Calculations on YAu2ZnGa2 in P-3m1 with DFT-r2SCAN (remark: metallic, and in good metals electrons carry most of the heat) yield a Pugh ratio (K/G) of 4.79, a longitudinal wave speed c_L of 3.56 km/s, a shear-wave speed c_s of 1.44 km/s, a mean acoustic wave velocity of 1.63 km/s, a Θ_D of 183 K and a minimum lattice thermal conductivity of 0.51 W/m·K.
Calculations on InGa2Sn2 in P4/mbm with DFT-r2SCAN yield an electronic density of states at the Fermi level N(E_F) of 0.48 per eV per atom.
Calculations on Ta6NbRu in I4/mmm with DFT-r2SCAN yield a calculated band gap E_g of 0.0 eV.
With DFT-r2SCAN, we obtain for KPaO2S in P4mm an atomic volume of 20 Å³ per atom.
Calculations on Y2PtAu3Ga4 in P-4m2 with DFT-r2SCAN yield a Drude plasma frequency of 5.19 eV, an rms band velocity at the Fermi level of 6.64 ×10⁵ m/s, an electrical resistivity times electron MFP of 12.5 ×10⁻¹⁶ Ω m², a ħω_p,min of 4.31 eV, a highest plasma frequency ω_p in any direction of 5.58 eV and a ρλ along the most favorable axis of 10.8 ×10⁻¹⁶ Ω m².
With DFT-r2SCAN, we obtain for ZrNbAs in Pmmn an absolute value of eQV_zz/h at the niobium nucleus of 27.1 MHz, a Nb NQR frequency ν_NQR (highest line) of 4.49 MHz, a principal component of the electric field gradient at the arsenic site of 1.40 ×10²¹ V/m², an asymmetry parameter η of the As EFG tensor of 0.82, an absolute value of eQV_zz/h at the arsenic nucleus of 10.5 MHz and an As NQR frequency ν_NQR (highest line) of 5.83 MHz.
Calculations on Fr2LiAmBr6 in Fm-3m with r²SCAN+rVV10 yield an average Fr Bader charge of 0.87 e, an average Li Bader charge of 0.91 e, an average Am Bader charge of 1.87 e and an average Br Bader charge of -0.75 e.
Calculations on LaMgPd in Pnma with DFT-r2SCAN (remark: metallic, and in good metals electrons carry most of the heat) yield a Pugh ratio (K/G) of 3.65, a longitudinal wave speed c_L of 3.70 km/s, a shear-wave speed c_s of 1.66 km/s, a mean acoustic wave velocity of 1.87 km/s, a Θ_D of 193 K and a minimum lattice thermal conductivity of 0.47 W/m·K.